crystal & case & functional & result \\
\hline
gaseous GeCl2I2 & name: dichlorodiiodogermane & ωB97M-V//ωB97X-D3(BJ) & I 5p share of the orbital emptied by vertical ionization 99 %; root-mean-square radius of the orbital emptied by vertical ionization 2.5 Å \\
gaseous GeBrI2 & name: bromodiiodogermyl radical & ωB97M-V//ωB97X-D3(BJ) & I 5p share of the orbital emptied by vertical ionization 41 %; Ge 4p share of the orbital emptied by vertical ionization 24 %; Ge 4s share of the orbital emptied by vertical ionization 18 %; Br 4p share of the orbital emptied by vertical ionization 14 %; root-mean-square radius of the orbital emptied by vertical ionization 2.4 Å \\
gaseous GeF3I & name: trifluoroiodogermane & ωB97M-V//ωB97X-D3(BJ) & I 5p share of the orbital emptied by vertical ionization 95 %; root-mean-square radius of the orbital emptied by vertical ionization 1.5 Å \\
gaseous BiI3 & name: bismuth triiodide & ωB97M-V//ωB97X-D3(BJ) & I 5p share of the orbital emptied by vertical ionization 78 %; Bi 6p share of the orbital emptied by vertical ionization 13 %; Bi 6s share of the orbital emptied by vertical ionization 8 %; root-mean-square radius of the orbital emptied by vertical ionization 2.7 Å \\
gaseous GeFI3 & name: fluorotriiodogermane & ωB97M-V//ωB97X-D3(BJ) & I 5p share of the orbital emptied by vertical ionization 100 %; root-mean-square radius of the orbital emptied by vertical ionization 2.4 Å \\
gaseous FeI3 & name: iron triiodide & ωB97M-V//ωB97X-D3(BJ) & I 5p share of the orbital emptied by vertical ionization 100 %; root-mean-square radius of the orbital emptied by vertical ionization 2.8 Å \\
gaseous SiBr3I & name: tribromoiodosilane & ωB97M-V//ωB97X-D3(BJ) & I 5p share of the orbital emptied by vertical ionization 83 %; Br 4p share of the orbital emptied by vertical ionization 16 %; root-mean-square radius of the orbital emptied by vertical ionization 2.0 Å \\
gaseous SiFBr2I & name: dibromofluoroiodosilane & ωB97M-V//ωB97X-D3(BJ) & I 5p share of the orbital emptied by vertical ionization 83 %; Br 4p share of the orbital emptied by vertical ionization 16 %; root-mean-square radius of the orbital emptied by vertical ionization 2.0 Å \\